Calculations on a silicon vacancy (V_Si) in the vicinity of the Si(001)-HfO2 interface (3.0 Å into the Si from interface 2, the lower (001) face of Si against HfO2, at a site bonded to 4 Si) with HSE06 hybrid DFT (remark: one site in one model; this method missed its lab check) yield a Fermi contact coupling of 29Si at the atom carrying the most spin, charge state -1 of -179.8 MHz.
Calculations on InMe3 adsorbed on hydroxylated α-Al2O3(0001), with 5.1 terminal OH and 5.1 bridging OH per nm² (coverage 0.73 × 10¹⁴ cm⁻², molecular state) with r2SCAN+rVV10 (remark: partly dissociated, with a bond stretched by over 18%; a bond of the surface opens) yield a d_min(In_ads-O_surf) of 2.25 Å, a d_min(C_ads-Al_surf) of 2.11 Å, a largest change in d(In–C) from the free to the adsorbed molecule of 0.410 Å and a largest change in d(C–H) from the free to the adsorbed molecule of 0.010 Å.
With transition-state theory on RPBE with r2SCAN+rVV10's prefactor, we obtain for a Co monomer at a close-packed step on Au(100) (remark: the same calculation in r2SCAN+rVV10 missed its lab check on barriers; the prefactor is assumed, and may be tenfold off; only a scale, as the barrier is under 3 kT) a step-down rate per path via exchange with a step-edge atom at 400 °C of 3.3e+11 s⁻¹.
With r2SCAN meta-GGA, we obtain for Nb5B6 (No. 65) (in the setting with a < b) a cell parameter a of 3.1541 Å, a b-axis lattice constant of 22.8018 Å and a c-axis lattice parameter of 3.3053 Å.
Calculations on Si2H6 adsorbed on Si(111) with monolayer CH3 termination of the top Si atoms (coverage 0.87 × 10¹⁴ cm⁻², molecular state) with r2SCAN+rVV10 yield a vacuum energy level shift on adsorption of 0.04 eV.
Calculations on the ligand transfer F* + AlCl(CH3)2 → Cl* + AlF(CH3)2, which hands Cl to a top Cd atom (originally bonded to 7 F) on CdF2(111) (1.50 nm² cell) with HSE06-D3(BJ)//r2SCAN+rVV10 (remark: r2SCAN+rVV10 missed its lab check on barriers; no saddle was found) yield a forward activation barrier starting from the adsorbed reactant of 1.00 eV.
Calculations on an O atom (neighbours Zn at 1.87 Å (which has 4 O), Zn at 1.91 Å (4 O), Zn at 1.92 Å (4 O)) in amorphous indium gallium zinc oxide with an atomic ratio of In:Ga:Zn = 1:3:6 (undefected host, quenched structure no. 7, broadening width 1 eV, energies corrected to reproduce the experimental peak in ZnO) with r2SCAN with half a core hole (remark: not checked against measurements; a learned potential made the glass) yield an O K-edge absorption cross section at the 1st of 3 peaks of 0.78 Mb, a peak absorption cross section at the oxygen K edge (2nd peak out of 3) of 1.20 Mb and an O K-edge NEXAFS cross section at the 3rd of 3 maxima of 0.52 Mb.
Calculations on the product complex of the gas-phase ligand exchange Ti(CH3)2Cp2 + BH3 → TiH(CH3)Cp2 + BH2CH3 (spin-zero state) with ωB97X-D3(BJ) yield a r_B–C (bond formed during the reaction) of 1.60 Å and a MBO of the B–C bond that forms in the reaction of 1.15.
Calculations on Au on Si's site in zinc-blende SiGe (F-43m) (an ordered alloy, in its lowest form at each charge) with HSE06 hybrid DFT (remark: the spin is unsure; not checked against measurements) yield a trace of the relaxation volume tensor for q = +1, E_F at the VBM of 5.3 Å3, a relaxation volume in charge state +1 with the Fermi level at the conduction band minimum of 2.5 Å3, a lower bound over defect orientations of the formation energy change per unit tensile biaxial strain in the (001) plane, charge +1, Fermi level at VBM of -114 meV/%, a largest (most positive) strain derivative of the formation energy among defect orientations, (001) biaxial tension, charge state +1, Fermi level at the valence band maximum of 119 meV/%, a strain derivative of the defect formation energy for uniaxial stress along [110] (tensile strain positive), charge state +1, E_F at the VBM, minimum over defect orientations of -55 meV/% and a maximum strain derivative of the defect formation energy over orientations, uniaxial tension along [110], charge state +1, Fermi level at the VBM of 57 meV/%.
Calculations on a free-standing [0001] NW (diameter 0.46 nm) of Re (rhenium) (No. 194) (temperature 300 K, axial current flow, 5 atoms in the 1D unit cell) with r2SCAN meta-GGA (remark: not checked against measurements; the relaxation wasn't fully converged; magnetic here, unlike the bulk, perhaps spuriously; gapped, so only thermal carriers conduct and the value is very unsure; a lower magnetic state may have been missed) yield a Sharvin conductance of 0.129 G₀, a specific ballistic conductance G_b/A of 0.0609 ×10¹⁵ S/m², a Sharvin conductance per unit area relative to the bulk value of 0.0403 and a conductivity relative to bulk at the same constant relaxation time of 0.0084.
Calculations on a substrate-free film of 8 cation planes cut parallel to (100) from a halite-type AlN crystal (Fm-3m) (cell: 2×2, cell area: 32 Å², HF uptake: 2 per face per cell) with r2SCAN+rVV10 (remark: not checked against measurements; it may have no barrier to the lower form; only metastable) yield a percentage change from bulk in the separation of cation layers 1 and 2 (labelled from the surface inwards, mean of upper and lower faces) of 2.9 %, a percentage change from bulk in the separation of cation layers 2 and 3 (labelled from the surface inwards, mean of upper and lower faces) of -0.1 %, a percentage change from bulk in the separation of cation layers 3 and 4 (labelled from the surface inwards, mean of upper and lower faces) of 0.1 % and a percentage change from bulk in the separation of cation layers 4 and 5 (labelled from the surface inwards, mean of upper and lower faces) of 0.1 %.
Calculations on the reaction Si3H8* → SiH3SiHSiH3* + H* on Co/Si-terminated CoSi(100) precovered with 0.6 iPr-dad per nm² (1.56 nm² cell, iPr-dad: 1,4-diisopropyl-1,4-diazabutadiene) with harmonic transition-state theory on optB88-vdW//rev-vdW-DF2 (remark: the same calculation in rev-vdW-DF2 missed its lab check on clean surfaces' barriers) yield a log10 of the reverse rate constant in s⁻¹ at 300 °C, per site at unit coverages of 5.8 and a decadic logarithm of the reactive sticking coefficient at 300 °C in the absence of blocking by the layer of 0.0.